Cd₃CaF₄Cl₄ (Pm, No. 6) by r2SCAN+D3(BJ) -> highest zone-center phonon frequency of the computed cell 369.0 cm⁻¹, formation energy referenced to the R3̄m phases of CdFCl and CaFCl -2.276 meV atom⁻¹
GeSn₂Te₃ (C2/m, No. 12) by DFT (r2SCAN) -> highest zone-center phonon frequency of the computed cell 144.7 cm⁻¹